Simulation summary

Au<sub>3</sub>GeSb in P-1 | r²SCAN (remark: doubtful) | calculated bandgap: 0.0 eV
(100) Cu<sub>2</sub>GeSeTe<sub>2</sub> surface in Imm2, 8.5 Å film | r²SCAN | calculated bandgap: 0.0 eV
cobalt silicide Co<sub>3</sub>Si, (100) thin film, about 8 Å thick, with Rh for the outermost Co | HSE12s | calculated bandgap: 0.0 eV
AgSnSiP<sub>3</sub> in P1 | PBEsol | calculated bandgap: 0.0 eV